Simulation summary

formula & case & theory & mean bond length from Rh to Cl [Å] & mean bond length from Rh to water [Å] & number of hydrogen bonds donated to the outer waters & number of hydrogen bonds accepted from the outer waters \\
\hline
aqueous [RhCl3(H2O)3] & octahedral, singlet & B3LYP-D4/C-PCM with 12 explicit outer waters & 2.379 & 2.067 & 6 & 7 \\